DFT results

At the DFT (r2SCAN) level, the (111) surface of antiperovskite Mn₃IrN (terminated by half a plane of N over Mn₃Ir) shows a work function Φ of 4.91 eV. According to DFT (r2SCAN), the (111) surface of cubic GaV₄S₈ (terminated by Ga over S) has a work function Φ of 5.38 eV. At the DFT (r2SCAN) level, the (001) surface of Ba₅SrAu₅ (C2/m, No. 12) (terminated by BaAu over Au) shows a work function Φ of 2.35 eV. According to DFT (r2SCAN), the (110) surface of Ba₂PtO₃ (Immm, No. 71) (terminated by half a plane of O over Ba₂PtO₂) has a work function Φ of 3.64 eV.